{"formula": "Sc5Al3N8", "sg": "P-4", "case": "neutral O interstitial, 32-atom cell", "xc": "r2SCAN+D3(BJ)", "computed max. energy gap near EF [eV]": 2.880, "computed E_LUMO − E_HOMO [eV]": 2.880}